Simulation summary

Formula & Space group & Functional & Heat of formation [eV atom⁻¹] \\
\hline
La₅Cu₄Al & No. 123 & r²SCAN & -0.2 \\